Calculated properties

According to LAK + Landauer transport, C_i at the Σ3 (111)[1-10] STGB in CsCl-type RuAl (6.49 at/nm² of solute) (remark: the same calculation in r2SCAN missed its lab check on pure metals' clean boundaries; the solute hardly binds there; the solute's site lies off the boundary plane; the solute changed the boundary's structure; may not be converged) has a Δγ_GB (specific resistance change from the clean GB) of 0.65 fΩ m², an area-specific resistance of 2.17 fΩ m², a 1 − T̄ (T̄ = mean electron transmission probability) of 75.1 % and an area-normalised Landauer conductance, G/A of 0.3454 ×10¹⁵ S/m².

At the LAK + Landauer transport level, the hcp Ru (11-21)[1-100] symmetrical tilt grain boundary containing Sc (replacing Ru, 4.77 solute atoms per nm²) (remark: the same calculation in r2SCAN missed its lab check on pure metals' clean boundaries; may not be converged) shows a Δγ_GB (specific resistance change from the clean GB) of 0.29 fΩ m², an area-specific resistance of 0.687 fΩ m², a 1 − T̄ (T̄ = mean electron transmission probability) of 52.0 % and an area-normalised Landauer conductance, G/A of 0.7558 ×10¹⁵ S/m².

At the PBEsol + Landauer transport level, O at the Σ17 [001] (530) STGB in Mo (bcc) (interstitial segregant, 1.15 atoms/nm² of boundary) (remark: the same calculation in r2SCAN missed its lab check on pure metals' clean boundaries; may not be converged) shows a Δγ_GB (specific resistance change from the clean GB) of 0.013 fΩ m², an area-specific resistance of 0.824 fΩ m², a 1 − T̄ (T̄ = mean electron transmission probability) of 50.5 % and an area-normalised Landauer conductance, G/A of 0.6123 ×10¹⁵ S/m².

According to r²SCAN + Landauer transport, W at the Σ9 (221)[1-10] symmetric tilt grain boundary in fcc Cu (replacing Cu, 2.61 solute atoms per nm²) (remark: this method missed its lab check on pure metals' clean boundaries; may not be converged) has a Δγ_GB (specific resistance change from the clean GB) of 1.04 fΩ m², an area-specific resistance of 1.29 fΩ m², a 1 − T̄ (T̄ = mean electron transmission probability) of 59.5 % and an area-normalised Landauer conductance, G/A of 0.4620 ×10¹⁵ S/m².

At the LAK + Landauer transport level, the Ni-substituted (Al site) asymmetric 52.2° Σ75 (3 -4 0)/(2 -11 10) boundary in NiAl (CsCl type) (energetically preferred among the arrangements tried, N_antisite/A = 6.5 nm⁻²) (remark: the same calculation in r2SCAN missed its lab check on pure metals' clean boundaries; includes any change in the boundary's own structure; a lower structure may exist; may depend on the cell's size; may not be converged) shows a Δγ_GB (specific resistance change from the clean GB) of 0.168 fΩ m².

At the PBEsol + Landauer transport level, hydrogen at the Σ5 [001](310) symmetrical tilt grain boundary in fcc rhodium (interstitial segregant, 4.38 atoms/nm² of boundary) (remark: the same calculation in r2SCAN missed its lab check on pure metals' clean boundaries; may not be converged) shows a Δγ_GB (specific resistance change from the clean GB) of 0.009 fΩ m², an area-specific resistance of 0.553 fΩ m², a 1 − T̄ (T̄ = mean electron transmission probability) of 56.5 % and an area-normalised Landauer conductance, G/A of 1.022 ×10¹⁵ S/m².

At the r²SCAN + Landauer transport level, the asymmetric (2 -3 5)/(-1 0 -1) boundary between MnP-type NiSi grains misoriented by 104° with carbon in interstitial boundary sites (number 104 of 147 candidate sites, most stable first, ranked by a machine-learned force field, solute areal density 0.79 nm⁻²) (remark: this method missed its lab check on pure metals' clean boundaries; may depend on the cell's size; may not be converged) shows a Δγ_GB (specific resistance change from the clean GB) of 0.19 fΩ m², an area-specific resistance of 2.13 fΩ m², an electron reflection coefficient R (mean), (2 -3 5) side incidence of 54.4 %, an electron reflection coefficient R (mean), (-1 0 -1) side incidence of 57.8 % and an area-normalised Landauer conductance, G/A of 0.2634 ×10¹⁵ S/m².

According to r²SCAN + Landauer transport, Co substituting for Ti at the (011) twin boundary in C54 TiSi2 (3.53 solute atoms per nm², with a the shortest axis and c the longest) (remark: this method missed its lab check on pure metals' clean boundaries; the solute hardly binds there; the solute's site lies off the boundary plane; may not be converged) has a Δγ_GB (specific resistance change from the clean GB) of 1.73 fΩ m², an area-specific resistance of 2.56 fΩ m², a 1 − T̄ (T̄ = mean electron transmission probability) of 61.0 % and an area-normalised Landauer conductance, G/A of 0.2383 ×10¹⁵ S/m².